Computed values

With DFT-PBEsol, we obtain for tetragonal As₂B₅PSb₂ (I-4m2, tetragonal) a formation energy from the elements of 0.1 eV/atom.

With DFT (LDA), we obtain for tetragonal Ca₄Hf₃O₁₀ (I4/mmm, tetragonal) (remark: doubtful: it includes the strain energy of another functional's geometry) a formation energy from the elements of -3.7 eV/atom.

Calculations on orthorhombic Mo₂NbRh₂W (Imm2, orthorhombic) with DFT-r2SCAN yield a formation energy from the elements of 0.0 eV/atom.

With DFT-PBEsol, we obtain for Pu2SOCl2 (P-4m2) a formation energy from the elements of -2.0 eV/atom.

Calculations on cubic Cr₂GeSiV₁₂ (Fm-3, cubic) with vdW-DF2 yield a formation energy from the elements of -0.1 eV/atom.

With DFT-r2SCAN, we obtain for orthorhombic CrIrNiTa (Pmmm, orthorhombic) (remark: doubtful) a formation energy from the elements of -0.3 eV/atom.

Calculations on monoclinic Cl₆CsV (C2/m, monoclinic) with LDA+SOC (remark: doubtful: it relaxed to a cell whose proportions differ from the given one's by over 8%) yield a formation energy from the elements of -1.5 eV/atom.

With r2SCAN+D3(BJ), we obtain for C13H10N4O5 (C2) a formation energy from the elements of -0.2 eV/atom.